Simulation summary

* monoclinic ZrO2 (P21/c), Cl on O's site next to Ta on Zr's site, charge -1, spin 1/2, on the O site with 3 Zr at a mean 2.09 Å, about C1 symmetry, nucleus: Zr with 7 O at 2.07 to 2.30 Å, 3.39 Å from the atom with the most spin: DD-PBE0 on HSE06 geometries (remark: hardly checked against measurements for such a metal; this charge is never the stable one; the isotropic part lacks core polarization) axial ⁹¹Zr hyperfine coupling b (A∥ = a + 2b) 0.60 MHz
* HfZrO4 (Pc), Y on Hf's site, polar orthorhombic phase, Hf and Zr in alternate (001) planes, charge +1, spin 1, about C1 symmetry, nucleus: Zr with 7 O at 2.06 to 2.24 Å, 4.21 Å from the atom with the most spin: PBEsol on HSE06 geometries (remark: a lower, rearranged state exists; the defect's images may have set the spin's place; the isotropic part lacks core polarization) axial ⁹¹Zr hyperfine coupling b (A∥ = a + 2b) -0.16 MHz